1. Ca<sub>2</sub>BiAs (space group P4/mmm), (110)-oriented surface, 10.0 Å slab: HSEsol (remark: doubtful: it includes the strain energy of another functional's geometry) E<sub>surf</sub> 0.6 J/m2